Calculated properties

- interstitial oxygen near the interface between amorphous HfO2 and the underlying amorphous In2O3, 6.9 Å from interface 1 in a-In2O3, bonded to 2 O for q = +2 and to 4 In for q = -2: HISS (remark: one site in one model; a metastable level in HSE06; its depth differs with its charge; the same calculation in HSE06 missed its lab check) thermodynamic charge-state transition energy (+2/+1) measured from the valence band top of amorphous In2O3 1.94 eV, thermodynamic charge-state transition energy (+1/0) measured from the valence band top of amorphous In2O3 1.57 eV, thermodynamic charge-state transition energy (-1/-2) measured from the valence band top of amorphous In2O3 1.60 eV